When Ba₂S₃ (space group Cmc2₁) is calculated with MS1, the heat of formation is -1.77 eV/atom.